Calculated properties

Formula & Symmetry & System & Functional & Remark & Result \\
\hline
IrGa3 & P42/mnm & - & r2SCANh & - & total magnetic moment per atom 0.00 μB/atom \\
cubic Al$_{3}$SeS$_{3}$ & I$\bar{4}$3m, cubic & - & r²SCAN & - & bulk modulus B$_{0}$ 72 GPa \\
rhombohedral palladium(II) sulfide & R$\bar{3}$m, rhombohedral & (0001) surface plane & vdW-DF-cx & - & surface energy per unit area 0.34 J/m^2 \\
hexagonal zirconium monoxide & P$\bar{6}$2m, hexagonal & - & PBEsol & - & elastic shear modulus 125 GPa; modulus of elasticity 313 GPa \\
tetragonal Rh$_{5}$HgGa$_{4}$ & P4/mmm, tetragonal & - & r²SCAN & - & calculated band gap 0.00 eV \\
CoNi12Ge3 & P4/mmm & - & r²SCAN & - & D$_{calc}$ 9.30 g/cm^3; signed distance to the hull of all other phases (positive above) 16 meV atom⁻¹; cohesive energy per atom 4.68 eV/atom; density of states at the Fermi level 0.61 per eV per atom \\
orthorhombic calcium orthostannate & Pbam, orthorhombic & - & PBEsol & - & D$_{calc}$ 4.83 g/cm^3; signed distance to the hull of all other phases (positive above) -34 meV atom⁻¹ \\
Sc2CBi & P63/mmc & - & r2SCAN+rVV10 & - & heat of formation -0.81 eV/atom \\
BiInTeO6 & P-31c & neutral O vacancy & r2SCAN with the RPA's correction & - & RPA-corrected E$_{f}$(V_O) 2.86 eV \\
CaV5O7 & P21 & (10-1) surface & r2SCAN+U & with the NH3 split & NH$_{3}$ adsorption energy at a metal or metalloid cation site -1.90 eV \\
monoclinic Ca$_{2}$NdNbO$_{6}$ & Pc, monoclinic & - & r²SCAN & - & average volume per atom 13.4 Å³ per atom \\
hexagonal Zr$_{5}$Pb$_{3}$ & P6$_{3}$/mcm, hexagonal & (11$\bar{2}$0) surface plane & r²SCAN & - & workfunction 4.38 eV \\